Simulation summary

Bi₂Nb₄Si (100) (#140), film thickness 10.5 Å by DFT (r2SCAN) → mean distance to the closest neighbouring atom 2.656 Å, film thickness measured between the outermost atomic centers 9.260 Å, closest atom–atom distance 2.467 Å
AlNbO₄ (#15) by hybrid DFT (HSE06) → closest atom–atom distance 1.816 Å
Pb8Sn2SeS5Te4 (Amm2) by MACE-MPA-0 (machine-learned potential) (remark: doubtful: the cell and its end members may not have kept one structure) → alloy formation enthalpy from the I4mm parent compounds Pb₄SnSe₃Te₂ and Pb₄SnS₃Te₂ 1.808 meV atom⁻¹
GdLaO₂ (#166) by hybrid DFT (HSE06) → total magnetic moment per atom 1.71 μB/atom